DFT results

[HSE06 hybrid DFT] monoclinic HfO₂ (No. 14), complex of nitrogen at the oxygen position and tin at the hafnium position, charge +2, spin 1/2, on the O site with 3 Hf at a mean 2.08 Å, about C1 symmetry, nucleus: O with 3 Hf at 2.05 to 2.15 Å, 2.6 Å from the atom with the most spin (remark: the sign means little, as η is near 1): e²qQ/h for ¹⁷O = 0.79 MHz, quadrupolar asymmetry parameter η_Q = 0.92